| formula | case | theory | remark | ΔE_B(Zn 1s, initial state) with respect to the pristine-film Zn average [eV] | Zn 1s binding energy shift in the initial-state approximation, relative to the same atom without the defect [eV] |
|---|---|---|---|---|---|
| a-InGaZnO4 at a low density of 5.53 g/cm³ | Zn atom (bonded to 5 O; to 4 O without the defect; 2.91 Å from the defect) at interstitial H (charge +1; as a hydroxyl; nearest metals Ga at 2.3 Å, Zn at 2.6 Å, Zn at 2.9 Å, Zn at 3.6 Å and Zn at 3.6 Å) | r²SCAN | not checked against measurements; a learned potential made the glass; includes a lasting rearrangement of the glass; without the cell's charged background, about 0.2 eV higher per unit of positive charge; with the core hole its sign may differ | -0.08 | 0.30 |